Calculated properties

r2SCAN+rVV10 gives a (001) slab of tetragonal YOs₂Si₂ (space group I4/mmm) an E_vac − E_F of 2.5 eV.
r2SCAN+rVV10 predicts that 3R-MoS2 (space group R3m) has a ρ_calc of 4.91 g cm⁻³, a formation energy ΔE_cp relative to the most competing phases of -259 meV atom⁻¹ and a cohesive energy per atom of 5.04 eV atom⁻¹. Experimentally, it has a density of 5.0098 g/cm³ (3R, single crystal). Experimentally, MoS2 (P63/mmc) has a cohesive energy of 5.18 eV per atom.
HSE06, with the vacuum from r2SCAN predicts that a (101̄0) slab of hexagonal CoAuO₂ (space group P6₃/mmc) (against: TiO2) has an IP (HSE06) of 5.69 eV and a HSE06 electron affinity of 4.23 eV.
r2SCAN predicts that rhombohedral NaSr₃SbO₆ (space group R3̄c) has a theoretical minimum direct energy gap of 4.02 eV.
r2SCAN gives orthorhombic K₂SrBr₃Cl (space group Pmc2₁) a magnetization M of 0.0 Bohr magnetons per atom.
r2SCAN predicts that rhombohedral Li₂Ni₂O₃ (space group R3̄m) has a theoretical electronic band gap of 2.8 eV.
PBE gives a (331) slab of elemental rhodium a surface energy γ of 2.4 J/m2.
Our DFT code (PBEsol) predicts that MgO: MgO with 2 B and 1 N added, and 1 Mg and 1 O removed, in charge state +1, structure 0b3aa1 has an E − E_initial of -5.52 eV.
r2SCAN predicts that rhombohedral NaLaTe₂ (space group R3̄m) has a ρ_calc of 4.96 g cm⁻³, a formation energy ΔE_cp relative to the most competing phases of -55 meV atom⁻¹ and a cohesive energy per atom of 4.05 eV atom⁻¹.
PBEsol predicts that B-type CoSi₂/Si (1/3 P in plane 0, doping 3 × 10²⁰ cm⁻³) has a W_sep of 2.83 J/m2 and a Fermi level depth in the slab's bands of 0.00 eV.
VASP (PBEsol, Makov-Payne) predicts that Ge in Al12Ga36N48 at +2% strain has a depth of E(+/−) of -1.03 eV and an optical ionisation energy (E_opt) of 0.0531 eV.
r2SCAN predicts that AlN: AlN with 1 C, 1 Sc and 3 H added, and 1 Al removed, structure c5de2c has an E − E_initial of -3.96 eV.
r2SCAN predicts that Sc4Sn3O12 (space group P-1) has a magnetization M of 0.0 Bohr magnetons per atom.
VASP (PBEsol, Makov-Payne) predicts that defect complex of a threefold-coordinated vacancy and an adjacent yttrium impurity in HfO₂ at Δμ(O) = −2 eV has a first-electron trap depth of 1.30 eV, a relaxation energy E_rel of the first electron of 1.02 eV and an E_bind of 0.765 eV.
r2SCAN+rVV10 predicts that BaIn2As2 (space group P63/mmc) has a magnetization M of 0.0 Bohr magnetons per atom.
r2SCAN predicts that a (100) slab of cubic Ce₃ThN₄ (space group Pm3̄m) has a surface energy γ of 1.0 J/m2.